We ran r²SCAN+rVV10 on the reaction BuPO3H2 → O2P(OH)Bu* + H* (by O-H scission, opening one of the surface's Si-O bonds; BuPO3H2 = butylphosphonic acid) on amorphous SiO2 with 4.1 OH per nm² (1.45 nm² cell) (remark: this method missed its lab check on barriers; an unconfirmed saddle; one patch of a glass that a learned potential made; the slab has a lower form) and found that its barrier height measured from the adsorbed state is 0.46 eV and its apparent activation energy relative to the separated reactants is -1.16 eV. We ran HSE06-D3(BJ)//r²SCAN+rVV10 on the reaction GeCl4 → GeCl3* + Cl* on bare Si(100), with buckled dimers (p(2×2)) (1.18 nm² cell) (remark: r2SCAN+rVV10 missed its lab check on barriers; a lower path may exist; a lower, reacted state exists) and found that its barrier height measured from the adsorbed state is 0.12 eV.